| Crystal | Case | Functional | Remark | Result |
|---|---|---|---|---|
| fluorinated m-HfO2(-111) with 18.3 F/nm² | ligand transfer F* + SnCl2 → Cl* + SnFCl, which hands Cl to a top Hf atom (originally bonded to 5 F and 3 O), 1.31 nm² cell | r2SCAN+rVV10 | not checked against measurements; the product has a lower form; the starting site has a lower form; the surface is metastable, as it has a lower form | overall reaction energy, separated reactants to separated products 2.37 eV |
| amorphous SiO2 with 1.4 free OH per nm² | ligand transfer O* + CF4 → O-CF3* + F*, which hands F to a top Si atom (originally bonded to 4 O), 1.45 nm² cell | RPBE//r2SCAN+rVV10 | not checked against measurements; one patch of a glass that a learned potential made; the site is in a strained three-membered ring; the surface is metastable, as it has a lower form | adsorption energy of the reactant in the initial state, negative when bound 0.28 eV; E(product) − E(separated reactants) -0.26 eV; energy of reaction at the most stable site found, referenced to the separated reactants -1.15 eV |